Computed values

Task: estimate the r2SCAN+rVV10 result for Cs2NaPuCl6 in Fm-3m.
Answer: energy of cohesion 3.85 eV per atom and mass density 3.96 g cm⁻³

Q: What does r2SCAN+rVV10 give for RbK2U2S7 in Cmcm?
A: The energy of cohesion is 4.54 eV per atom and the mass density is 4.14 g cm⁻³.

Q: What does r2SCAN meta-GGA give for tetragonal LaCu2O4 in I4_1/a, No. 88?
A: The energy of cohesion is 5.15 eV per atom.

Task: estimate the r2SCAN meta-GGA result for tetragonal BiNp2N2 in I4/mmm, No. 139.
Answer: energy of cohesion 5.50 eV per atom, Fermi-level density of states 0.54 per eV per atom, bare Sommerfeld coefficient 6.30 mJ/(mol K²) and mass density 11.47 g cm⁻³